methyl-functionalized amorphous SiO2 (model of SiOCH) with 2.8 Si-CH3/nm² and 1.4 OH/nm², reaction O-H* + MoCl5 → O-MoCl4* + HCl, A = 1.45 nm², P = 10 Pa; transition-state theory on rev-vdW-DF2//r2SCAN+rVV10 (remark: this method missed its lab check on sticking probabilities; one patch of a glass that a learned potential made; the slab may have a lower form); Arrhenius activation energy at 250 °C, relative to the adsorbed state: 0.45 eV; log10 of the rate constant from the adsorbed state in s⁻¹ at 250 °C: 8.1; log kb (base 10, backward reaction, s⁻¹) at 250 °C: 6.9; decadic logarithm of the reaction probability per incident molecule at 250 °C: -4.2
amorphous Si3N4, surface groups: 4.3 NH2/nm² + 4.3 NH/nm², reaction N-H* + HfCp(NMe2)3 → N-Hf(C5H5)(NMe2)2* + HNMe2 (HfCp(NMe2)3 = (cyclopentadienyl)tris(dimethylamido)hafnium) at a full inhibitor layer of acetic acid (bound by AcOH + NH2* → C2H3O2* + NH3; 4.3 per nm²), A = 1.16 nm², P = 10 Pa; transition-state theory on r2SCAN+rVV10 (remark: not checked against measurements; from a constrained structure, not a true saddle; its edge-sharing tetrahedra may be unusually reactive; one patch of a glass that a learned potential made; the slab has a lower form; with estimated vibrations); Arrhenius activation energy at 250 °C, relative to the adsorbed state: 1.96 eV; log10 A (s⁻¹), reaction from the adsorbed state, 250 °C: 11.0; log10 of the rate constant from the adsorbed state in s⁻¹ at 250 °C: -7.9; decadic logarithm of the reaction probability per incident molecule at 250 °C: -21.6
bare (0001) face of ruthenium, reaction Hf(OiPr)4 → C12H27HfO4* + H* (by C-H scission; Hf(OiPr)4 = tetraisopropoxohafnium) at a full inhibitor layer of butanethiol (bound by BuSH → C4H9S* + ½ H2; 5.7 per nm²), A = 1.57 nm², P = 10 Pa; transition-state theory on r2SCAN+rVV10 (remark: not checked against measurements; from a constrained structure, not a true saddle; the inhibitors move aside, over an unknown barrier; with estimated vibrations); Arrhenius activation energy at 250 °C, relative to the adsorbed state: 3.43 eV; log10 A (s⁻¹), reaction from the adsorbed state, 250 °C: 11.4; log10 of the rate constant from the adsorbed state in s⁻¹ at 250 °C: -21.6; decadic logarithm of the reaction probability per incident molecule at 250 °C: -34.4